Simulation summary

Task: estimate the PBEsol result for pyrite-type palladium diarsenide.
Answer: density of states within about 0.4 eV of the Fermi level 0.232 states/eV per atom, shear modulus (Hill average) 57.83 GPa, Young's modulus (Hill average) 151.1 GPa, elastic constant C11 251.0 GPa, elastic constant C12 69.20 GPa and elastic constant C44 42.37 GPa